PW91 predicts that the (001) surface of MoGe2 in Pnma (4.3 Å film) (remark: doubtful: it includes the strain energy of another functional's geometry) has a surface energy of 2.15 J m⁻².